| crystal | symmetry | functional | remark | result |
|---|---|---|---|---|
| PbZn₄Te₅ | I4̄m2, #119 | AM05 | - | CBM effective mass 0.26 mₑ |
| MgTaRu₂ | Fm3̄m, #225 | MN12-SX | - | theoretical bandgap energy 0.00 eV |
| lead chlorobromide | Cmmm, #65 | rev-vdW-DF2 | without LO-TO splitting | maximum zone-center phonon frequency (no LO-TO splitting) 213 cm^-1 |
| Hf₅IrGa₂ | I4/mmm, #139 | DFT (PBEsol) | - | C33 160.8 GPa; C44 75.29 GPa; Poisson's ratio (Voigt–Reuss–Hill average) 0.331; longitudinal sound speed in the polycrystalline material 3.857 km s⁻¹; S-wave velocity of the polycrystalline material 1.937 km s⁻¹; ΘD (elastic) 246.0 K |